First-principles data

compound  symmetry  functional  plasma frequency [eV]  rms Fermi velocity [×10⁵ m/s]  resistivity times mean free path [×10⁻¹⁶ Ω m²]  lowest plasma frequency [eV]  highest plasma frequency [eV]  resistivity times mean free path along best axis [×10⁻¹⁶ Ω m²]
ordered Sr<sub>0.25</sub>Ca<sub>0.75</sub>Mg<sub>2</sub>  R3m  r2SCAN meta-GGA  4.61  5.79  14.9  4.59  4.64  14.7
Gd2AlSiI2  P3m1  r2SCAN+rVV10  2.88  6.22  38.8  0.32  3.52  26.0
Ba<sub>3</sub>Ni<sub>2</sub>Ga<sub>9</sub>  Immm  r2SCAN meta-GGA  3.11  4.47  25.1  2.63  3.85  17.5
YZr<sub>2</sub>Cu<sub>6</sub>  P6/mmm  r2SCAN meta-GGA  4.22  4.05  12.7  4.14  4.26  12.1